r2SCAN+rVV10 shifted to the HSE06 gap run on rhombohedral RbLi2BiCl6 (No. 148) finished: real part of the refractive index at 589 nm with the electric field perpendicular to c = 1.82, refractive index at 589 nm for light polarized along c = 1.78
r2SCAN+rVV10 shifted to the HSE06 gap run on monoclinic Be(NH3)2F2 (No. 14) finished: refractive index along the b axis at 589 nm = 1.45, refractive index at 589 nm in a direction 13° from the a axis = 1.45, RI at 589 nm (14° from the c axis) = 1.47
r2SCAN shifted to the HSE06 gap run on monoclinic NaGe2O2(AsO4) (No. 15) finished: refractive index along the b axis at 589 nm = 1.80, refractive index at 589 nm in a direction 26° from the a axis = 1.82, RI at 589 nm (43° from the c axis) = 1.95
r2SCAN+rVV10 shifted to the HSE06 gap run on trigonal CaMn2Bi2 (No. 164) finished: real part of the refractive index at 589 nm with the electric field perpendicular to c = 3.84, refractive index at 589 nm for light polarized along c = 4.71
r2SCAN shifted to the HSE06 gap run on triclinic Gd3(BO3)S3 (No. 2) finished: RI at 589 nm (14° from the c axis) = 2.41, refractive index at 589 nm in a direction 17° from the a axis = 2.45, refractive index for 589 nm light polarised at an angle of 12° to the b-axis = 2.48
r2SCAN shifted to the HSE06 gap run on orthorhombic K2CuP2O7 (No. 62) finished: RI at 589 nm (along a) = 1.54, refractive index along the b axis at 589 nm = 1.65, refractive index at 589 nm for light polarized along c = 1.55
r2SCAN shifted to the HSE06 gap run on Na3LiTeO5 (P-1) finished: refractive index at 589 nm in a direction 6° from the a axis = 1.69, RI at 589 nm (46° from the c axis) = 1.72, refractive index for 589 nm light polarised at an angle of 49° to the b-axis = 1.74
r2SCAN shifted to the HSE06 gap run on inverse spinel magnesium orthotitanate (No. 74) finished: RI at 589 nm (along a) = 1.89, refractive index along the b axis at 589 nm = 2.01, refractive index at 589 nm for light polarized along c = 2.07 [measured: Mg2TiO4 (cubic, Fd-3m): refractive index 1.959 (at 589 nm)]
r2SCAN shifted to the HSE06 gap run on triclinic Sr2MoO5 (No. 1) finished: refractive index for 589 nm light polarised at an angle of 28° to the b-axis = 1.95, refractive index at 589 nm in a direction 28° from the a axis = 1.97, refractive index at 589 nm for light polarized nearly perpendicular to the ab plane = 2.00
r2SCAN+rVV10 shifted to the HSE06 gap run on Li3YTe3 (R-3) finished: real part of the refractive index at 589 nm with the electric field perpendicular to c = 2.67, refractive index at 589 nm for light polarized along c = 2.70
r2SCAN+U+rVV10 shifted to the HSE06 gap run on monoclinic Cs2CoBr2F2 (No. 12) finished: refractive index at 589 nm in a direction 17° from the a axis = 1.68, RI at 589 nm (13° from the c axis) = 1.73, refractive index along the b axis at 589 nm = 1.75
r2SCAN+rVV10 shifted to the HSE06 gap run on monoclinic C12H12O4 (No. 4) finished: refractive index along the b axis at 589 nm = 1.62, refractive index at 589 nm in a direction 43° from the a axis = 1.90, RI at 589 nm (33° from the c axis) = 2.41
r2SCAN+U shifted to the HSE06 gap run on triclinic Sr2ScWO6 (No. 2) finished: refractive index at 589 nm in a direction 39° from the a axis = 2.23, RI at 589 nm (40° from the c axis) = 2.35, refractive index for 589 nm light polarised at an angle of 37° to the b-axis = 2.37
r2SCAN+rVV10 shifted to the HSE06 gap run on monoclinic BiS2 (bismuth disulfide) (No. 4) finished: refractive index along the b axis at 589 nm = 3.99, refractive index at 589 nm normal to the ab plane = 4.19, RI at 589 nm (along a) = 4.45
r2SCAN+U shifted to the HSE06 gap run on rhombohedral InUBr6 (No. 148) finished: real part of the refractive index at 589 nm with the electric field perpendicular to c = 1.32, refractive index at 589 nm for light polarized along c = 1.62
r2SCAN shifted to the HSE06 gap run on CuPSe3 (P42/mnm) finished: real part of the refractive index at 589 nm with the electric field perpendicular to c = 3.09, refractive index at 589 nm for light polarized along c = 3.45
r2SCAN+rVV10 shifted to the HSE06 gap run on rhombohedral Ba3CeScS6 (No. 167) finished: real part of the refractive index at 589 nm with the electric field perpendicular to c = 2.20, refractive index at 589 nm for light polarized along c = 2.40
r2SCAN shifted to the HSE06 gap run on rhombohedral PbBi2MgO6 (No. 146) finished: real part of the refractive index at 589 nm with the electric field perpendicular to c = 2.42, refractive index at 589 nm for light polarized along c = 2.34
r2SCAN+rVV10 shifted to the HSE06 gap run on monoclinic SiTe2 (silicon ditelluride) (No. 14) finished: refractive index at 589 nm nearly normal to the bc plane = 3.54, refractive index along the b axis at 589 nm = 3.54, RI at 589 nm (6° from the c axis) = 3.67
r2SCAN shifted to the HSE06 gap + spin-orbit coupling run on tetragonal Cs2Sr2BiSb (No. 99) finished: real part of the refractive index at 589 nm with the electric field perpendicular to c = 3.21, refractive index at 589 nm for light polarized along c = 3.26
r2SCAN shifted to the HSE06 gap run on monoclinic KTlGeO4 (No. 11) finished: refractive index at 589 nm for light polarized nearly perpendicular to the ab plane = 1.87, refractive index along the b axis at 589 nm = 1.95, refractive index at 589 nm in a direction 8° from the a axis = 2.02
r2SCAN+rVV10 shifted to the HSE06 gap run on C8H10N6O2 (P21/c) finished: refractive index at 589 nm in a direction 32° from the a axis = 1.53, refractive index along the b axis at 589 nm = 1.71, RI at 589 nm (28° from the c axis) = 2.22
r2SCAN+rVV10 shifted to the HSE06 gap run on monoclinic Ge2SiAs3 (No. 12) finished: refractive index at 589 nm in a direction 5° from the a axis = 3.85, refractive index along the b axis at 589 nm = 4.03, refractive index at 589 nm for light polarized nearly perpendicular to the ab plane = 4.21
r2SCAN+rVV10 shifted to the HSE06 gap run on monoclinic ZrAs2Te (No. 6) finished: refractive index along the b axis at 589 nm = 2.49, refractive index at 589 nm nearly normal to the bc plane = 3.98, RI at 589 nm (3° from the c axis) = 3.35